First-principles data

Compound  Symmetry  Case  Theory  Remark  Result
rhombohedral zirconium disulfide  R$\bar{3}$m  isolated sheet, 3 ML  r2SCAN+D3(BJ)  -  electron affinity 5.43 eV
orthorhombic La$_{3}$PAs$_{2}$  Immm  (001) facet, slab thickness = 12.9 Å  HSEsol  doubtful: the gap is so narrow that the bands may be crossed or inverted  computed band gap 0.07 eV
tetragonal Rh$_{2}$Mg$_{2}$Sr  P4/mbm  -  LAK  -  density of states within about 0.4 eV of the Fermi level 0.472 states/eV per atom
trigonal Mg$_{2}$K$_{2}$Si$_{2}$O$_{7}$  P$\bar{3}$1m  neutral Mg vacancy, 39-site supercell  r²SCAN  -  net spin moment of the cell 2 μB; largest spin moment on one atom 0.220 μB
tetragonal lanthanum tantalate  I4$_{1}$/a  (001) facet, slab thickness = 11.5 Å  vdW-DF2  -  ionization potential 7.29 eV
rhombohedral Ag$_{8}$BaTe$_{6}$  R$\bar{3}$  neutral Ag vacancy (7-fold site), vs. pure elements, 30 atoms/cell  GGA-PBEsol  -  defect formation energy 0.27 eV
tetragonal Al$_{3}$NiCoRh  P4mm  (110) facet, slab thickness = 6.2 Å  r²SCAN  -  net moment 0.09 μB per atom
orthorhombic GaPd$_{4}$La$_{2}$As$_{3}$  C222  Ag substituting for Pd (site 3 of 3), site fraction 1/12  r²SCAN  -  lattice constant a 6.134 Å; lattice constant b 6.155 Å; lattice constant c 10.43 Å; mean distance from the doped site to its 5 nearest neighbours 2.618 Å; change in volume per atom 0.879 %
rhombohedral Al$_{2}$InN$_{3}$  R3  neutral Al-on-In antisite defect (site 2 of 2), vs. pure elements, 24 atoms/cell  MACE-MPA-0 (machine-learned potential)  -  defect formation energy -3.27 eV
monoclinic ordered AlAs$_{0.4}$Sb$_{0.6}$  Cm  -  HSE  -  shortest distance between two atoms 2.472 Å
cubic AlCuAuMn  F$\bar{4}$3m  -  MACE-MPA-0 (machine-learned potential)  -  energy of formation -0.19 eV per atom
monoclinic Si$_{8}$C$_{2}$Sn$_{3}$Ge$_{3}$  C2  -  r²SCAN  -  volume 19.9 Å³ per atom
cubic Sr$_{2}$P  Fd$\bar{3}$m  (001) facet, slab thickness = 9.3 Å  GGA-PBEsol  -  surface energy 0.44 J/m²
NbMoSe2Te2  Cm  -  OFR2  -  density of states within about 0.2 eV of the Fermi level 0.673 states/eV per atom
triclinic Al$_{2}$La$_{3}$I$_{2}$  P$\bar{1}$  neutral Al-on-I antisite defect (next to 5 La), 28-site supercell  OFR2  -  density of states within about 0.4 eV of the Fermi level 0.751 states/eV per atom
monoclinic Cd$_{2}$PbSe$_{3}$  C2/c  (010) facet, slab thickness = 6.2 Å  DFT-LDA  -  ionization potential 4.55 eV
Y8O3N3  C222  -  r²SCAN  -  density 5.721 g/cm³; mean distance to the nearest neighbour 2.407 Å; lattice constant a 6.871 Å; lattice constant b 9.854 Å; lattice constant c 6.870 Å; mean distance from N to its 6 nearest neighbours 2.431 Å
Hg3STe2  Imm2  (010) surface, 6.7 Å film  DFT-LDA  -  electron affinity 4.58 eV
AuCoF6  P-1  sheet, 3 layers  r²SCAN  -  net moment 0.50 μB per atom
W$_{4}$B$_{3}$  -  (010)-oriented film, ca. 8 Å thick  r²SCAN  -  work function 4.68 eV
rhombohedral Cr$_{6}$LaS$_{8}$  R$\bar{3}$  Se substituting for S (3-fold site), site fraction 1/16  revTPSS  doubtful: it includes the strain energy of another functional's geometry  substitution energy 0.74 eV
Pt2STe3  C2/m  sheet, 2 layers  DFT-LDA  -  density of states within about 0.2 eV of the Fermi level 0.128 states/eV per atom
AlBiSe  -  Pb substituting for Bi in a sheet, 1 in 12  r²SCAN  -  work function 4.05 eV
orthorhombic Zn$_{10}$Au$_{4}$RhIr  Cmmm  -  GGA-PBEsol  -  computed band gap 0.00 eV
K2NiF4-type barium orthostannate  -  Au substituting for Sn, site fraction 1/5  HSE  doubtful  computed widest gap near the Fermi level 1.444 eV
Cd2OSe  I-42d  (110) surface, 3.9 Å film  SevenNet-0+D3(BJ) (machine-learned potential)  -  surface energy 0.48 J/m²
RaMn2Bi2  I4/mmm  neutral Bi-on-Mn antisite, 25-atom cell  r²SCAN  -  density of states within about 0.4 eV of the Fermi level 0.215 states/eV per atom; spin polarisation near the Fermi level -43.41 %; net spin moment of the cell 4.004 μB; largest spin moment on one atom 4.096 μB
1T-niobium diselenide  -  Zr substituting for Nb, 25% Zr doping  rVV10  -  density of states within about 0.4 eV of the Fermi level 0.579 states/eV per atom
WRhNi6  I4/mmm  (100) surface, 9.1 Å film  DFT-LDA  -  density of states within about 0.2 eV of the Fermi level 1.273 states/eV per atom; spin polarisation near the Fermi level -1.58 %; largest spin moment on one atom 0.019 μB
tetragonal Hf$_{2}$O  P4$_{2}$/mnm  -  GGA-PBEsol  -  volume 15.1 Å³ per atom
tetragonal silver cadmium iodide  I$\bar{4}$2m  (101) facet, slab thickness = 22.7 Å  HSE  -  computed smallest direct gap 3.119 eV
bulk Janus 2H-MoSSe  -  isolated sheet, 2 ML  DFT-LDA  doubtful  electron affinity 5.31 eV